Calculations on Ca2LaCu2GaO7 (Ima2) with r²SCAN shifted to the HSE06 gap yield an index of refraction for a-polarized light (589 nm) of 2.00, a n (E ∥ b, λ = 589 nm) of 2.46 and a c-axis refractive index at 589 nm of 2.43.

Calculations on Br2Cl4K2Ru (Fmmm, no. 69) with r²SCAN+rVV10 shifted to the HSE06 gap yield an index of refraction for a-polarized light (589 nm) of 2.31, a n (E ∥ b, λ = 589 nm) of 2.03 and a c-axis refractive index at 589 nm of 2.26.

With r²SCAN shifted to the HSE06 gap, we obtain for BiGd3O14Sn4 (R-3m, no. 166) an index of refraction at 589 nm for light polarized perpendicular to the c-axis of 2.09 and a c-axis refractive index at 589 nm of 2.08.

Calculations on AlHS2 (Cmc2_1, no. 36) with r²SCAN+rVV10 shifted to the HSE06 gap yield an index of refraction for a-polarized light (589 nm) of 2.23, a n (E ∥ b, λ = 589 nm) of 2.16 and a c-axis refractive index at 589 nm of 2.29.

Calculations on HgLiS2Tl (C2/m, no. 12) with r²SCAN+rVV10 shifted to the HSE06 gap yield a principal refractive index at 589 nm (axis inclined 8° to c) of 2.77, a n(589 nm) nearly ⊥ bc of 3.09 and a n (E ∥ b, λ = 589 nm) of 3.23.

With r²SCAN+rVV10 shifted to the HSE06 gap, we obtain for C4H14Ga2N2Se5 (C2/c, no. 15) a n (E ∥ b, λ = 589 nm) of 2.08, a refractive index at 589 nm in a direction 5° from the a axis of 2.08 and a refractive index at 589 nm nearly normal to the ab plane of 2.29.

With r²SCAN shifted to the HSE06 gap, we obtain for CLiO7PTi (P2_1, no. 4) a refractive index at 589 nm in a direction 6° from the a axis of 1.69, a n (E ∥ b, λ = 589 nm) of 1.70 and a refractive index at 589 nm nearly normal to the ab plane of 1.74.

Calculations on Na2Li(NH2)3 (P42/m) with r²SCAN shifted to the HSE06 gap yield an index of refraction at 589 nm for light polarized perpendicular to the c-axis of 1.64 and a c-axis refractive index at 589 nm of 1.62.